CaCu2Ga3 in P6/mmm, neutral Ca vacancy, 36-atom cell; HISS; electronic density of states near the Fermi level (within about 0.4 eV): 0.240 states/eV per atom
rocksalt InP in #225; HSEsol; electronic density of states near the Fermi level (within about 0.4 eV): 0.399 states/eV per atom
MgTa3B8 in P6/mmm; rVV10; electronic density of states near the Fermi level (within about 0.4 eV): 0.237 states/eV per atom
iridium nickel silicide IrNiSi4 in #166, Zn replacing Si (ZnSi) (4-fold site), 1 in 16; rev-vdW-DF2; electronic density of states near the Fermi level (within about 0.4 eV): 0.275 states/eV per atom